DFT results

Calculations on the gas-phase formation of Sc(SiCl₃)Cl₂ and SiCl₄ from ScCl₃ and Si₂Cl₆ by silylation with ωB97X-D3(BJ) yield a distance between the newly bonded Si and Cl atoms in the second product of 2.02 Å, a Mayer bond index for the Si-Cl bond formed in the second product of 1.25 and a Hirshfeld charge at the Si center of the second product of 0.34 e.

Calculations on the transition state for the insertion reaction SiCl(CH₃)₃ + SiF₂ → CH₃Si(CH₃)₂SiClF₂ in the gas phase (reaction path with spin multiplicity 1) with ωB97X-D3(BJ) yield a r_Si–Cl (breaking bond) of 2.42 Å, a Mayer bond order (MBO) of the Si–Cl bond being broken of 0.54, an interatomic distance of the nascent Si-Si bond of 2.59 Å, a Mayer bond order (MBO) of the Si–Si bond being formed of 0.64, a forming Si–Cl bond length of 2.29 Å and a Mayer's bond order for the nascent silicon-chlorine bond of 0.69.